Simulation summary

r²SCAN predicts that MgNi3N (110) (space group #221) (spin-paired calculation) has a vacuum work function of 4.5 eV.

r²SCAN predicts that Zr6O2N (space group #162) has a ΔHf of -1.8 eV/atom.